ZrTaNb4N6 (Cm) was studied in DFT (PBEsol), where its density of states within about 0.4 eV of the Fermi level equals 0.308 states/eV per atom and its energy of mixing from TaNb2N3 and ZrNb2N3 in the Amm2 structure equals 7.003 meV/atom.

Within DFT (PBEsol), ordered Hf0.25Ti0.75Si (#47) is found to have a density of states within about 0.4 eV of the Fermi level of 0.569 states/eV per atom.

Within DFT (LDA), Pb replacing Zr (PbZr) in ordered Zr0.5Ti0.5N (#166) (25% Pb) is found to have a density of states within about 0.4 eV of the Fermi level of 0.396 states/eV per atom.

Within DFT (PBE), Hf3TaSe7Te (P3m1) is found to have a density of states within about 0.4 eV of the Fermi level of 0.290 states/eV per atom.

Within DFT (PBE), Bi replacing Si (BiSi) (site 2 of 4) in TiTaSi4 (#11) (12.5% Bi) is found to have a density of states within about 0.4 eV of the Fermi level of 0.481 states/eV per atom.

Within DFT (r2SCAN), the neutral H interstitial (H(i)) in WTiIr2O8 (#71) (24-atom cell) is found to have a density of states within about 0.4 eV of the Fermi level of 0.227 states/eV per atom.

Within DFT (r2SCAN), a free-standing 2D crystal of NbWS2Te2 is found to have a density of states within about 0.4 eV of the Fermi level of 0.553 states/eV per atom.

Within DFT (PBEsol), CrVO3 (#161) is found to have a density of states within about 0.4 eV of the Fermi level of 0.434 states/eV per atom, a spin polarisation near the Fermi level of -93.14 % and a largest spin moment on one atom of 1.941 μB.

Within DFT (PBEsol), Al replacing Ta (AlTa) in TaSiCSn (#25) (25% Al) is found to have a density of states within about 0.4 eV of the Fermi level of 0.409 states/eV per atom.

ordered Hf2Al0.5Ga0.5 (#97) was studied in AM05, where its density of states within about 0.4 eV of the Fermi level equals 0.962 states/eV per atom.

Within DFT (PBEsol), a neutral Nb-on-S antisite in a sheet of NbS2 (36-atom cell) is found to have a density of states within about 0.4 eV of the Fermi level of 0.581 states/eV per atom.

Sb substituting for Mo in CrMoCN (P3m1) (1 in 9) was studied in DFT (PBEsol), where its density of states within about 0.4 eV of the Fermi level equals 0.494 states/eV per atom, its net spin moment of the cell equals 0.000 μB and its largest spin moment on one atom equals 0.000 μB.

Within DFT (r2SCAN), a neutral Si-site vacancy (VSi) in ordered Sn0.25Ge0.625Si0.125 (#160) (32-atom cell) is found to have a density of states within about 0.4 eV of the Fermi level of 0.183 states/eV per atom.

Within DFT (PBEsol), Co3Fe (Pm-3m) is found to have a density of states within about 0.4 eV of the Fermi level of 1.095 states/eV per atom, a spin polarisation near the Fermi level of -51.31 % and a largest spin moment on one atom of 2.577 μB.

Ni replacing Ru (NiRu) in filled skutterudite LaRu4P12 (1 in 8) was studied in DFT (r2SCAN), where its density of states within about 0.4 eV of the Fermi level equals 0.134 states/eV per atom.

NbSe2 (P63/mmc) was studied in rSCAN, where its density of states within about 0.4 eV of the Fermi level equals 0.572 states/eV per atom.

BeFeCo2 (#225) was studied in DFT (PBEsol) (remark: doubtful), where its density of states within about 0.4 eV of the Fermi level equals 0.574 states/eV per atom, its spin polarisation near the Fermi level equals -7.38 %, its Drude plasma energy (mean over directions) equals 4.009 eV, its resistivity times mean free path, ρλ (mean over directions) equals 10.86 10⁻¹⁶ Ω m² and its energy of mixing from BeCo and FeCo in the Pm-3m structure equals 14.24 meV/atom.

Within DFT (PBE), Ga replacing Si (GaSi) (next to 4 Sn) in ordered Sn0.25Ge0.125Si0.625 (#160) (20% Ga) is found to have a density of states within about 0.4 eV of the Fermi level of 0.167 states/eV per atom.

Within DFT (PBEsol), CoNiSi2 (#31) (under -1.5% of biaxial strain in the (100) plane (on the ordered crystal's own axes)) is found to have a density of states within about 0.4 eV of the Fermi level of 0.320 states/eV per atom.

Hf replacing Zr (HfZr) in C15 ZrMo2 (#227) (1 in 8) was studied in revTPSS, where its density of states within about 0.4 eV of the Fermi level equals 0.619 states/eV per atom.

Neutral antisite Nb on the Ta sublattice (NbTa) in TiTaNbC3 (#10) (24-atom cell) was studied in optB88-vdW, where its density of states within about 0.4 eV of the Fermi level equals 0.332 states/eV per atom.

Within MS2, Sb replacing Si (SbSi) in YNi2Si2 (#139) (1 in 10) is found to have a density of states within about 0.4 eV of the Fermi level of 0.539 states/eV per atom.

Within DFT (r2SCAN), Ir5CoAl6 (Cmmm) is found to have a density of states within about 0.4 eV of the Fermi level of 0.195 states/eV per atom, a spin polarisation near the Fermi level of 35.75 % and a largest spin moment on one atom of 1.164 μB.

Within r2SCAN+D3(BJ), MoSTe (Pm) is found to have a density of states within about 0.4 eV of the Fermi level of 0.318 states/eV per atom.